DFT results

| compound | space group | method | computed band gap [eV] |
|---|---|---|---|
| MgPbHfTiO$_{6}$ | F$\bar{4}$3m | DFT (PBE) | 1.78 |